Calculated properties

formula  space group  system  theory  lowest optical phonon at the zone centre (negative if imaginary) [cm⁻¹]
SrAuGa3  I4mm  -  HSE06  68.32
Ba3OS2  P-3m1  +0.8% uniaxial strain along [1-100]  HSE06  41.44
stannite-type Cu$_{2}$ZnSiTe$_{4}$  -  -  BEEF-vdW  43.53
Mo$_{3}$NbN$_{4}$  I4/mmm, tetragonal  -  PET-OMAD-S (machine-learned potential)  -395.2